Calculated properties

r2SCAN+D3(BJ) gives NbVMo2Se6Te2 (Imm2, #44) an enthalpy of formation of -0.72 eV per atom. PBEsol gives TaWMo2 (P4/mmm, #123) an enthalpy of formation of -0.14 eV per atom. PET-OMat-S (machine-learned potential) predicts that Ga4AlP5 (R3m) has an enthalpy of formation of -0.46 eV per atom. r2SCAN gives K4InBr4Cl (I4/m, #87) an enthalpy of formation of -1.85 eV per atom. PET-OMAD-S (machine-learned potential) predicts that LaPtGe2 (Cmcm, #63) has an enthalpy of formation of -0.96 eV per atom. HSE06 gives Cd2Zn6SeS5Te2 (Cm, #8) an enthalpy of formation of -0.75 eV per atom. r2SCAN gives YCr2O6 (P-31m, #162) an enthalpy of formation of -2.53 eV per atom. r2SCAN+D3(BJ) gives Bi2Sb4S3Te6 (Cm, #8) an enthalpy of formation of -0.22 eV per atom.